GaAlAs2 (P-4m2) doped with silicon to 6.8×10²⁰ cm⁻³ (6.25% of the gallium sites), atomically ordered alloy, neutral dopants on a regular lattice, r2SCAN cell of the dopant-free crystal, SOC off; DFT (r2SCAN) (remark: not checked against measurements); calculated band gap of the pristine host 1.448 eV
3C-SiC:S (F-43m, 1.56% of Si sites, [S] = 7.6×10²⁰ cm⁻³), regular array of uncharged dopant atoms, r2SCAN-optimized cell of the undoped host, site point group -43m, spin-orbit effects omitted; HSE06 on r2SCAN geometries (remark: not checked against measurements); calculated band gap of the pristine host 2.223 eV